Simulation summary

Formula, Symmetry, Case, Functional, Remark, Result
C8H9CoNO6, P-1, "(110) surface, ending in H (out of HON) over 2 H (out of 3 H), H (out of 3 H), ON (out of HON) and 2 H, from the bulk band edges", HSE06, -, electron affinity 2.15 eV
Na2BeSiO4, No. 14, "oxygen vacancy, Wyck. 4e, frac. coords [0.06, 0.24, 0.38]", DD-RSH-CAM, further charges may be stable, ε(1+/2+) − Ev 4.93 eV; Ec − ε(1+/2+) 4.35 eV; ε(0/1+) − Ev 5.01 eV; Ec − ε(0/1+) 4.27 eV
Ca2Pd3Ge(10-11) surface, No. 166, half a layer of Pd termination above Ca, r2SCAN, -, WF 2.80 eV
CaYNi2, No. 160, -, r2SCAN+rVV10, -, μ_0M_s 0.072 T; spin polarisation P(EF) 15 %
Sr2V2O7, C2/m, La on Sr's site, r2SCAN with HSE06 band edges, -, ZPL for capture of a valence-band hole (initial charge state 0) 4.03 eV; relaxation energy for hole capture in charge state 0 0.37 eV; peak photon energy emitted if hole capture by the 0 charge state is radiative 3.66 eV; luminescence band width at 300 K for capture of a hole by the defect with charge 0 0.33 eV
InGeTe(0001) surface, No. 166, Te termination above In, r2SCAN+rVV10, -, energy per unit area to cleave the crystal 16.0 meV/Å²; mean in-plane tensile surface stress 0.0 N/m
Ba2Pd2Zn, R-3m, -, r2SCAN+rVV10, -, enthalpy of formation -0.48 eV per atom
GdAl2, Fd-3m, "(100) surface, ending in half a plane of Gd over 2 Al", r2SCAN, -, WF 3.24 eV